According to harmonic transition-state theory on optB88-vdW//rev-vdW-DF2, the surface reaction CHNH_ads → HCN_ads + H_ads on NiAl(110), Al/Ni termination (remark: the same calculation in rev-vdW-DF2 missed its lab check on barriers) has a log10 k_fwd (s⁻¹) at 200 °C of 0.0, a log10 k_fwd (s⁻¹) at 300 °C of 2.4, a log10 k_fwd (s⁻¹) at 400 °C of 4.1 and a log10 of the reverse rate constant in s⁻¹ at 300 °C, per site at unit coverages of 2.6. According to r2SCAN + spin-orbit coupling + Boltzmann transport, NbAu₂ (No. 191) (remark: the same calculation in r2SCAN missed its lab check; the phonons aren't converged; the lattice has imaginary phonons at 295 K in one or more functionals) has a phonon-limited electrical resistivity along a at 295 K of 28.1 μΩ·cm, a ρ_c(295 K), phonon-limited of 20.0 μΩ·cm and a direction-averaged phonon-limited resistivity at 295 K of 24.8 μΩ·cm. At the RPBE ΔSCF on r2SCAN+rVV10 geometries level, a Cl atom (bonded to Al, and to Ir of the surface; one of 2 alike) of intact adsorbed AlCl3 on bare Ir(111) (coverage 0.98 per nm²) (remark: not checked against measurements) shows a Cl 2p3/2 core-electron binding energy shift (ΔCEBE) relative to Cl bound to Al in an isolated AlCl₃ molecule once the adsorbate-free substrate's work function is added of -2.50 eV. According to B2GP-PLYP-D3(BJ)//ωB97X-D3(BJ), gaseous PCl2(SMe) (name: dichloro(methanethiolato)phosphine) (remark: not checked against measurements) has an ionization energy without geometry relaxation of 9.65 eV, an AIE of 8.87 eV, an adiabatic electron affinity of 1.18 eV and a vertical detachment energy of the anion of 2.98 eV.